DFT results

We ran PBEsol + Landauer transport on the fcc Ir Σ9 (221)[1-10] symmetrical tilt grain boundary containing Cu (substitutional (Ir replaced), solute loading 2.25 atoms per nm²) (remark: the same calculation in r2SCAN missed its lab check on pure metals' clean boundaries; may not be converged) and found that its ΔRA relative to the clean boundary is 0.038 fΩ m², its AR is 0.648 fΩ m², its average electron reflection coefficient is 56.2 % and its G/A (Landauer) is 0.8665 ×10¹⁵ S/m². We ran PBEsol + Landauer transport on the P-decorated Σ9 (114)[1-10] symmetric tilt grain boundary in bcc W (interstitial, 1.17 solute atoms/nm²) (remark: the same calculation in r2SCAN missed its lab check on pure metals' clean boundaries; may not be converged) and found that its ΔRA relative to the clean boundary is 0.090 fΩ m², its AR is 1.32 fΩ m², its average electron reflection coefficient is 55.7 % and its G/A (Landauer) is 0.4225 ×10¹⁵ S/m². When the Sn_Ni substitutional defect at the (011) twin boundary of MnP-type NiSi (number of solute atoms per unit GB area = 3.01 nm⁻²) is calculated with LAK + Landauer transport (remark: the same calculation in r2SCAN missed its lab check on pure metals' clean boundaries; the solute changed the boundary's structure; may not be converged), the ΔRA relative to the clean boundary is 0.41 fΩ m², the AR is 2.30 fΩ m², the average electron reflection coefficient is 56.3 % and the G/A (Landauer) is 0.2447 ×10¹⁵ S/m².